Calculated properties

compound, space group, system, functional, remark, relaxed work of separation (both faces together) [J/m²]
Cu, Fm-3m, "cleavage through a sheet of Ti on Cu sites in the (111) plane, 4.52 Ti per nm² or 1 per 4 primitive cells of the plane, neutral cell, cut between atomic planes 2.06 Å apart", RPBE on rescaled r2SCAN geometries, not checked against measurements, 2.32